First-principles data

Within PBEsol at r2SCAN's lattice, the point defect N_i in cubic diamond (C) (q = -1, C2v) is found to have a bond length N-C (the shortest at the defect) of 1.280 Å.
An N atom (in a molecule with no bond to the surface; bonded to 2 C and Si) of intact adsorbed trimethyl(pyrrolidino)silane on Ru(0001) with one fcc-bound H atom per top-layer Ru atom (surface coverage 0.99 nm⁻²) was studied in r2SCAN+rVV10, where its bond length N-C equals 1.47 Å, its bond length N-Si equals 1.75 Å and its height above the adsorbate-free surface's top heavy atom equals 3.8 Å.
Within r2SCAN+rVV10, an N atom (bonded to 2 C and Si, and to La of the surface) of intact adsorbed SiMe3(NMe2) on adsorbate-free hexagonal La2O3(0001) (surface coverage 0.83 nm⁻²) is found to have a bond length N-C of 1.47 Å, a bond length N-Si of 1.78 Å, a bond length N-La (to the surface) of 2.90 Å and a height above the adsorbate-free surface's top heavy atom of 2.4 Å.